Simulation summary

crystal & case & method & remark & result \\
\hline
amorphous Ga-Zn mixed oxide with a molar Ga-to-Zn ratio of 1:1 & O atom (bonded to 1 Ga and 2 Zn; 3.90 Å from the defect) at interstitial H (charge +1; as a hydroxyl; nearest metals Ga at 2.4 Å, Ga at 2.5 Å, Ga at 2.6 Å, Zn at 2.9 Å and Zn at 3.1 Å) & HSE06 on r2SCAN geometries & such values missed their lab check; a learned potential made the glass; includes a lasting rearrangement of the glass; the sign means little, as η is near 1 & ¹⁷O QCC (C_Q) 3.98 MHz \\
polar-face SiO2/4H-SiC structure with one Si atom near the interface replaced by Ti & 1.3 Å into the amorphous SiO2 from interface 2, the C face, (000-1), of 4H-SiC against SiO2, at a site bonded to 1 C + 3 O, Fermi level at the VBM of 4H-SiC, against hcp Ti and Si & r2SCAN meta-GGA & one site in one model; not checked against measurements & formation energy, charge state 0 0.53 eV; formation energy, charge state -1 3.66 eV \\